{"formula": "the reaction N2* → 2 N* on Al-terminated RuAl(100)", "xc": "RPBE//rev-vdW-DF2", "remark": "the reactant is unbound in this method, so this means little", "activation energy (Ea) relative to the adsorbed reactant state [eV]": 1.09}
{"formula": "a free-standing (100) film of 6 cation layers cut from rock salt (Fm-3m) ZnO", "case": "bare", "xc": "r2SCAN+rVV10", "remark": "this method missed its lab check", "surface relaxation of the metal-layer spacing d_1,2 compared with the bulk crystal (first layer outermost, mean of both surfaces) [%]": -1.8, "surface relaxation of the metal-layer spacing d_2,3 compared with the bulk crystal (first layer outermost, mean of both surfaces) [%]": 0.6, "surface relaxation of the metal-layer spacing d_3,4 compared with the bulk crystal (first layer outermost, mean of both surfaces) [%]": -0.2}
{"formula": "reaction CO* → C* + O* on Si-terminated CoSi2(111) precovered with 16.1 Si per nm²", "case": "simulation cell of 1.12 nm² in the surface plane", "xc": "rev-vdW-DF2", "remark": "this method missed its lab check on clean surfaces' barriers; the surface itself rearranges", "reverse Ea relative to isolated adsorbed products [eV]": 1.66}
{"formula": "amorphous SiO2 with 4.1 OH per nm²", "case": "reaction Mo(CO)6 → Mo(CO)5* + CO at a full inhibitor layer of 2,2,6,6-tetramethyl-3,5-heptanedione (enol) (bound by Hthd + OH* → C11H19O2* + H2O; 1.4 per nm²), 1.45 nm² cell, gas at 10 Pa", "xc": "transition-state theory on r2SCAN+rVV10", "remark": "not checked against measurements; an unconfirmed saddle; one patch of a glass that a learned potential made; the reference layer relaxed to a lower form; the separated products may be too high; the slab has a lower form; with estimated vibrations", "log10 of the net turnover frequency in s⁻¹ at 150 °C, neglecting competing reactions": -15.5, "log10 of the net turnover frequency in s⁻¹ at 250 °C, neglecting competing reactions": -12.6, "log10 of the net turnover frequency in s⁻¹ at 350 °C, neglecting competing reactions": -10.6}
{"formula": "gas-phase dissociation CH2OMe → CH3OCH + H", "case": "parent molecule: methoxymethyl radical", "xc": "r2SCAN-D4//ωB97X-D3(BJ)", "remark": "not checked against measurements", "dissociation energy at 0 K [eV]": 3.69}
{"formula": "the transition state for diffusion of F into the Si-terminated tetragonal MoSi2(112) surface", "case": "1.2 F atoms/nm², between its most stable site up to 2.15 Å deep and that 2.15 to 4.3 Å deep", "xc": "rev-vdW-DF2", "vibrational wavenumber of F in the frozen host (lower of two modes normal to the path) [cm^-1]": 203, "ν⊥(F) (higher of two modes perpendicular to the path, fixed host) [cm^-1]": 561}
{"formula": "aqueous hydrolysis of [B(OH)3-F]⁻ at its B–F bond with the help of HF", "case": "3 extra explicit H2O, [etchant] = 1 M, dissociative mechanism", "xc": "ωB97M-V/C-PCM//B3LYP-D4", "remark": "this method missed its lab check; the change with temperature is unreliable", "log10 of the Eyring rate constant per bond (s⁻¹) at 80 °C and 1 M etchant": 7.4}
{"formula": "Cl on the Al site at the coincidence interface between RuAl(110) and N-terminated TiN(111)", "case": "1.64 nm² of interface per solute atom, surface cell ratio 13:21, relative rotation 11.3°, residual TiN strain 1.7% / -1.2%", "xc": "r²SCAN", "remark": "not checked against measurements; an idealized interface, with no sites tried inside the TiN; the host has moments that may be an artifact; may not be fully relaxed", "free-surface segregation energy E_seg^FS (solute on the TiN fracture surface, referenced to a substitutional site in bulk RuAl, negative if bound) [eV]": -3.13}
{"formula": "gas-phase ligand exchange Si(CH3)3(N(CH3)2) + Zn(C2H5)2 → Si(CH2CH3)(CH3)3 + Zn(N(CH3)2)(C2H5)", "xc": "ωB97M-V//ωB97X-D3(BJ)", "remark": "not checked against measurements", "298 K reaction enthalpy [kJ mol⁻¹]": 19.8, "Gibbs free energy of the products relative to the reactants at 100 °C and 1 bar [kJ mol⁻¹]": 17.5, "Gibbs free energy of the products relative to the reactants at 200 °C and 1 bar [kJ mol⁻¹]": 16.9, "Gibbs free energy of the products relative to the reactants at 300 °C and 1 bar [kJ mol⁻¹]": 16.4, "Gibbs free energy of the products relative to the reactants at 400 °C and 1 bar [kJ mol⁻¹]": 15.9}
{"formula": "one Al atom on a free-standing 1H-MoTe2 sheet with an O impurity on one Te site of the upper surface", "case": "adsorbed from below", "xc": "r2SCAN+rVV10", "QB(Al) [e]": 0.75, "Hirshfeld magnetic moment of Al [μ_B]": 0.01, "spin moment of the whole cell (N↑ − N↓) [μ_B]": 1, "shortest Al–Te distance d_min [angstrom]": 2.86}
{"formula": "amorphous WO3 surface bearing 4.1 OH groups per square nanometer, a model of the native oxide on W metal", "case": "H2O adsorbed on a full inhibitor layer of butanethiol (bound by BuSH + OH* → C4H9S* + H2O; 4.1 per nm²), lateral cell area: 1.46 nm²", "xc": "transition-state theory on ωB97M-V//r2SCAN+rVV10", "remark": "r2SCAN+rVV10 missed its lab check on layers' densities and losses; one patch of a glass that a learned potential made", "activation energy of non-dissociative desorption at 250 °C (Arrhenius) [eV]": 0.35, "150 °C rate constant for desorption as the intact molecule, as log10(k/s⁻¹)": 10.7, "250 °C rate constant for desorption as the intact molecule, as log10(k/s⁻¹)": 11.5, "350 °C rate constant for desorption as the intact molecule, as log10(k/s⁻¹)": 12.0, "450 °C rate constant for desorption as the intact molecule, as log10(k/s⁻¹)": 12.3}
{"formula": "surface-hydroxylated m-HfO2(-111) (2.3 OH_t and 2.3 OH_br per nm²)", "case": "F atom (in C2F3O2; bonded to C; one of 3 alike) of reacted CF3COOH (split into C2F3O2 (on Hf) and H (on O)), adsorption density 0.76 nm⁻²", "xc": "r2SCAN on r2SCAN+rVV10 geometries", "remark": "other products may be lower", "ground-state Bader charge of F [e]": -0.67, "final-state Bader charge of F, including the core-hole charge [e]": 0.07, "Bader electrons gained by the adsorbate upon core-hole creation (overestimates the charge transfer)": 0.11}